{"compound": "tetragonal NbSiSb", "space_group": "P4/nmm, no. 129", "system": "gallium-for-antimony substitution (Ga_Sb), 1 in 8", "method": "MS-B86bl", "near-Fermi-level density of states (DOS, window half-width ≈ 0.4 eV) [states/eV per atom]": 0.248}
{"compound": "tetragonal CrTi2Zr2N5(1 1 0) slab", "space_group": "I4/mmm, no. 139", "system": "8.7 Å film", "method": "r²SCAN", "work function φ [eV]": 2.49}
{"compound": "CdSiP2", "space_group": "I-42d", "system": "Mn substituting for Cd, 1 in 10", "method": "r²SCAN", "substitution energy E_sub [eV]": -0.33}
{"compound": "WV3Se8", "system": "neutral V vacancy (site 3 of 3) in a sheet, 36-atom cell, from the pure elements", "method": "r²SCAN", "remark": "doubtful: it includes the strain energy of another functional's geometry", "defect formation energy [eV]": 5.24}
{"compound": "Chevrel-phase Mo6KS8", "method": "HSE", "near-Fermi-level density of states (DOS, window half-width ≈ 0.4 eV) [states/eV per atom]": 0.437}
{"compound": "orthorhombic VNbO5", "space_group": "Pnma, no. 62", "system": "manganese-for-vanadium substitution (Mn_V), 1 in 4", "method": "GGA-PBEsol", "substitution energy E_sub [eV]": 3.80}
{"compound": "tetragonal Zn2CdMg2S5(1 0 0) slab", "space_group": "I-4m2, no. 119", "system": "3.9 Å film", "method": "GGA-PBEsol", "ionization energy [eV]": 6.14}
{"compound": "Ba2CuAsO", "space_group": "P21/m", "method": "r²SCAN", "bulk elastic modulus [GPa]": 54}
{"compound": "ScZrTe", "space_group": "P4/nmm", "method": "r²SCAN", "lattice constant a [angstrom]": 4.120, "cell length c [angstrom]": 8.050, "density ρ [g cm⁻³]": 6.411, "mean nearest-neighbour distance [angstrom]": 2.914, "shortest nearest-neighbor distance [angstrom]": 2.913}
{"compound": "tetragonal AuPt4(1 0 1) slab", "space_group": "I4/m, no. 87", "system": "10.0 Å film", "method": "r2SCAN+SOC", "calculated band gap E_g [eV]": 0.00}
{"compound": "orthorhombic Ni3WMo2P3", "space_group": "Amm2, no. 38", "method": "r²SCAN", "mean nearest-neighbour (NN) distance of molybdenum for a coordination number of 15 [angstrom]": 2.761}
{"compound": "tetragonal SnAl2Te", "space_group": "I-42d, no. 122", "method": "MACE-MPA-0 (machine-learned potential)", "elastic tensor component C44 [GPa]": 21.44, "highest zone-center phonon frequency of the computed cell [cm⁻¹]": 290.1, "Poisson's ratio (Voigt–Reuss–Hill average)": 0.334, "speed of sound (longitudinal, polycrystalline) [km s⁻¹]": 4.102, "transverse sound velocity v_t of the polycrystalline aggregate [km s⁻¹]": 2.050, "elastic-constant Debye temperature T_D [K]": 218.5}
{"compound": "rhombohedral NiRh3Mg4", "space_group": "R-3m, no. 166", "method": "r2SCAN+rVV10", "near-Fermi-level density of states (DOS, window half-width ≈ 0.4 eV) [states/eV per atom]": 0.510}
{"compound": "TiHf2Se4Te2", "system": "neutral hafnium vacancy (V_Hf) (next to 3 Se and 3 Te) in a sheet, 27-atom cell, from the pure elements", "method": "optB88-vdW", "remark": "doubtful: it includes the strain energy of another functional's geometry", "defect formation energy [eV]": 4.95}
{"compound": "orthorhombic BiSn2Ni3", "space_group": "Cmcm, no. 63", "method": "r²SCAN", "near-Fermi-level density of states (DOS, window half-width ≈ 0.4 eV) [states/eV per atom]": 0.487}
{"compound": "cubic AlNiRuTi", "space_group": "F-43m, no. 216", "system": "neutral aluminum-on-ruthenium antisite (Al_Ru), 32-atom cell, from the pure elements", "method": "HSE", "remark": "doubtful: it includes the strain energy of another functional's geometry", "defect formation energy [eV]": 1.83}
{"compound": "monoclinic Al6PAs5(0 1 0) slab", "space_group": "Cm, no. 8", "system": "18.0 Å film", "method": "r2SCAN+D3(BJ)", "CBM depth below vacuum [eV]": 4.41}
{"compound": "orthorhombic SnNbTi2(1 1 0) slab", "space_group": "Ama2, no. 40", "system": "6.4 Å film", "method": "r²SCAN", "surface energy γ [J m-2]": 1.83}
{"compound": "tetragonal VSiSb(1 0 0) slab", "space_group": "P4/nmm, no. 129", "system": "8.8 Å film", "method": "r²SCAN", "near-Fermi-level density of states (DOS, window half-width ≈ 0.2 eV) [states/eV per atom]": 0.422, "spin polarization P close to the Fermi level [%]": -50.35, "highest spin moment of any atom [μ_B]": 1.741}
{"compound": "monoclinic Ga4NiSc", "space_group": "P21/m, no. 11", "system": "lead-for-gallium substitution (Pb_Ga) (2-fold site), 1 in 16", "method": "GAM", "near-Fermi-level density of states (DOS, window half-width ≈ 0.4 eV) [states/eV per atom]": 0.334}
{"compound": "fergusonite lutetium niobate", "space_group": "C2/c, no. 15", "system": "dysprosium-for-lutetium substitution (Dy_Lu), 25% Dy", "method": "GGA-PBEsol", "lattice constant a [angstrom]": 6.956, "lattice parameter b [angstrom]": 10.81, "cell length c [angstrom]": 5.035, "mean dopant-site bond length (CN = 8) [angstrom]": 2.338, "relative change in volume per atom [%]": 0.932}
{"compound": "trigonal SnSi5", "space_group": "P3m1, no. 156", "system": "boron-for-silicon substitution (B_Si) (site 1 of 10), 1 in 30", "method": "GGA-PBEsol", "substitution energy E_sub [eV]": 0.10}
{"compound": "tetragonal SnCs2Br2Cl4", "space_group": "I4/mmm, no. 139", "system": "tellurium-for-bromine substitution (Te_Br), 1 in 8", "method": "r2SCAN+D3(BJ)", "remark": "doubtful: it includes the strain energy of another functional's geometry", "substitution energy E_sub [eV]": 2.90}
{"compound": "Al3P2Sb", "space_group": "Imm2", "system": "(100) surface, 12.1 Å film", "method": "mTASK", "CBM depth below vacuum [eV]": 3.75}
{"compound": "trigonal AlCuPtY3Mg3", "space_group": "P3, no. 143", "system": "neutral native platinum interstitial (Pt_i), 27-atom cell", "method": "OFR2", "near-Fermi-level density of states (DOS, window half-width ≈ 0.4 eV) [states/eV per atom]": 0.650}
{"compound": "hexagonal PtTi6Ge2", "space_group": "P-62m, no. 189", "method": "PET-OMat-S (machine-learned potential)", "average volume per atom [Å^3/atom]": 16.6}
{"compound": "trigonal PdRh2(0001) slab", "space_group": "P-3m1, no. 164", "system": "6.6 Å film", "method": "HSE", "remark": "doubtful: it includes the strain energy of another functional's geometry", "surface energy γ [J m-2]": 2.51}
{"compound": "trigonal V2Mo2STe7", "space_group": "P3m1, no. 156", "system": "aluminum-for-vanadium substitution (Al_V) (6-fold site), 1 in 6", "method": "rVV10", "substitution energy E_sub [eV]": 1.43}
{"compound": "tetragonal Sc4Mg5(1 0 0) slab", "space_group": "I4/mmm, no. 139", "system": "9.4 Å film", "method": "r²SCAN", "surface energy γ [J m-2]": 1.11}
{"compound": "hexagonal InNb4SiC2", "space_group": "P-6m2, no. 187", "system": "neutral indium vacancy (V_In), 32-atom cell", "method": "r2SCAN+SOC", "near-Fermi-level density of states (DOS, window half-width ≈ 0.4 eV) [states/eV per atom]": 0.465}
{"compound": "rhombohedral AgPd2Y4(10-11) slab", "space_group": "R-3m, no. 166", "system": "8.4 Å film", "method": "r²SCAN", "work function φ [eV]": 2.81}
{"compound": "tetragonal AlPtMo6", "space_group": "P-4m2, no. 115", "system": "neutral interstitial oxygen (O_i), 32-atom cell", "method": "HISS", "near-Fermi-level density of states (DOS, window half-width ≈ 0.4 eV) [states/eV per atom]": 0.447}